First-principles data

Within r2SCAN+rVV10, the band of the antisymmetric Si-C stretch of CH3 bonded to Si (mixed with the rock of CH3 bonded to Si; one mode per cell) at the reacting site before the step O-SiMe3* + InMe3 → O-InMe2* + SiMe4 (earlier: SiMe3(NMe2) binds at O-H and loses NMe2 as HNMe2) on hydroxylated α-cristobalite SiO2(101) (single silanols, 4.9 OH/nm²) (slab model with a cell area of 1.6 nm²) (remark: less sure, as it couples to atoms that were held) is found to have a relative contribution of the named vibration to the band of 43 %.
Within RPBE//rev-vdW-DF2, the reaction ScCp2Cl(g) + 10 SiHCl3(g) → ScSi(s) + 6 SiCl4(g) + 3 SiCl2(g) + 5 C2H2(g) + 9/2 H2(g) + HCl(g) (remark: this method missed its lab check, putting depositions too far uphill) is found to have an E_elec(products) − E_elec(reactants) of 16.57 eV, a free energy change of the reaction at 200 °C, 1 bar of each gas of 10.14 eV, a free energy change of the reaction at 300 °C, 1 bar of each gas of 8.97 eV and a free energy change of the reaction at 400 °C, 1 bar of each gas of 7.79 eV.
Within HSE06, O interstitial in a stack of amorphous Al2O3 between two TiN(001) electrodes (depth in electrode 2.1 Å (from interface 1), sheet density 8.6×10¹³ cm⁻²) (remark: one site in one model; the defect moves or rebonds away from this site; includes a wider rearrangement of the stack; its own relaxation would lower it; not checked against measurements) is found to have a formation energy with EF at the electrode Fermi level, relative to O2 molecules of -0.23 eV.
the dissociation of adsorbed MoOCl3 into adsorbed MoCl3 and O on CH3-precovered Mo(110) (7.1 CH3 per nm²) (periodic surface cell of 1.12 square nanometres) was studied in harmonic transition-state theory on RPBE//rev-vdW-DF2 (remark: the saddle has no imaginary mode on a rigid slab; the layer rearranges into a higher form than its reference, and a lower one may exist; may be too fast, as any rise to the separated fragments isn't counted; further bonds break past the saddle), where its log10 of the reactive sticking coefficient at 300 °C, neglecting site blocking by the layer equals -12.8.